formula  symmetry  system  theory  lowest optical phonon at the zone centre (negative if imaginary) [cm⁻¹]
MoNb3W2  P2/m, #10  +1.5% uniaxial strain along [001]  r²SCAN  104.6
Al2NP  P3m1, #156  -  PET-OMat-S (machine-learned potential)  150.2